Calculated properties

La₄Co₃IrGe₄ (I4̄2m, #121) by PET-OMat-S (machine-learned potential) => Voigt–Reuss–Hill shear modulus 24.58 GPa, VRH Young's modulus 62.97 GPa, highest Γ-point phonon frequency of the simulation cell 235.2 1/cm, LaCoGe–LaIrGe mixing energy (P4/nmm endmembers as reference) 7.785 meV per atom, ν (Hill average) 0.281, v_L (polycrystal) 3.201 km/s
ordered Mg₀.₂₅Hg₀.₂₅Zn₀.₅Te (P3m1, #156), -2% biaxial strain parallel to (0001) by PET-OMat-S (machine-learned potential) => energy relative to the unstrained structure 6.310 meV per atom, average in-plane stress (tensile positive) -1.568 GPa
CaMg2SbAs (P3m1) by DFT-r2SCAN (remark: without LO-TO splitting) => highest phonon wavenumber at q = 0 (without LO–TO splitting) 270 1/cm
Al₄NPSb₂ (Pm, #6), with the lattice vectors of Al₄NPAs₂ by rSCAN => calculated band-gap energy 0.00 eV
NaHf2N3 (P-3m1) by vdW-DF3-opt2 => V/N 12.6 A^3/atom
Li₂ScTlS₂Se₂ (P1, #1), -1.5% uniaxial strain parallel to [010] by DFT-r2SCAN (remark: without LO-TO splitting) => highest phonon wavenumber at q = 0 (without LO–TO splitting) 358 1/cm
La₃YBi₄ (Cmmm, #65), under +2.25% shear between [100] and [001] by DFT-PBEsol (remark: without LO-TO splitting) => highest phonon wavenumber at q = 0 (without LO–TO splitting) 148 1/cm
Ba₂ScHfO₆ (Fm3̄m, #225) by DFT-r2SCAN => density ρ 6.747 g/cm3, nearest-neighbor distance averaged over all atoms 2.256 Å, unit-cell parameter a 8.363 Å, average distance from the Hf site to its 6 nearest neighbors 2.078 Å
ScAuTe₃ (Cmc2₁, #36) by HSE06+D3(BJ) => E_form -0.58 eV atom⁻¹
Cs₂CaI₄ (I4/mmm, #139) by DFT-r2SCAN => unit-cell parameter a 6.130 Å, unit-cell edge length c 19.30 Å, density ρ 3.726 g/cm3, nearest-neighbor distance averaged over all atoms 3.300 Å, average nearest-neighbor distance for iodine atoms 3.095 Å
ordered Cd₀.₇₅Hg₀.₂₅Se (I4̄2m, #121) by PET-OMAD-S (machine-learned potential) => V/N 28.3 A^3/atom
Cd₂HfO₄ (C2/m, #12) by DFT-r2SCAN (remark: doubtful: two programs disagree under PBEsol; without LO-TO splitting) => highest phonon wavenumber at q = 0 (without LO–TO splitting) 680 1/cm
Hf₂TiSiO₈ (I4̄m2, #119), under an applied pressure of 3 GPa by TM => V/N 11.3 A^3/atom
InGaSSe₂ (Cc, #9), -1% biaxial strain parallel to (010) by DFT-PBEsol (remark: doubtful) => static dielectric constant κ 12.4
Mg₄ZnCdS₆ (C2/m, #12), under an applied pressure of 10 GPa by TASK => calculated band-gap energy 3.27 eV
LiInTe2 (P-3m1), at 2 GPa by DFT-HSE06 (remark: without LO-TO splitting) => highest phonon wavenumber at q = 0 (without LO–TO splitting) 267 1/cm